First-principles data

| compound | symmetry | case | theory | remark | surface energy γ [J/m2] |
|---|---|---|---|---|---|
| AlBNP | P3m1 | (11-20) surface, 7.9 Å film | DFT (r2SCAN) | - | 1.39 |
| MgZnSe2 | P4/mmm | (110) surface, 8.2 Å film | DFT (PBEsol) | doubtful: it includes the strain energy of another functional's geometry | 0.40 |
| KSScTe | R3m | (11-20) face, 6.1 Å film | PET-OMat-S (machine-learned potential) | - | 0.42 |
| strontium subnitride | R-3m | (11-20) face, 7.6 Å film | DFT (PBEsol) | - | 0.58 |